amorphous InGaZnO<sub>4</sub> generated with a cooling rate of 270 K/ps, O atom (neighbours Ga at 1.78 Å (which has 4 O), Zn at 1.93 Å (5 O), In at 2.16 Å (5 O); 2.53 Å from the defect) at interstitial H (charge -1; as H on metal; nearest metals Zn at 1.7 Å, In at 1.8 Å, Ga at 3.0 Å, Zn at 3.0 Å and Ga at 3.5 Å); r2SCAN meta-GGA (remark: not checked against measurements; a learned potential made the glass; usually not the lowest form at this charge; without the cell's charged background, about 0.2 eV higher per unit of positive charge; with the core hole its sign may differ); initial-state O 1s core-level binding energy shift relative to the O average in the defect-free film: -0.49 eV; O 1s binding energy shift without final-state effects, relative to the same atom in the absence of the defect: -0.53 eV